{"compound": "InGaSb2", "space_group": "P3m1", "system": "(11-20)-oriented surface, 9.1 Å film", "method": "HSE03", "ionization potential (IP) [eV]": 5.0}
{"compound": "GeSi2N4", "space_group": "Cc", "system": "In substituting for Ge, 1 in 4", "method": "PBE", "remark": "doubtful", "total spin moment per cell [Bohr magnetons]": 0.001, "largest on-site spin moment [Bohr magnetons]": 0.000}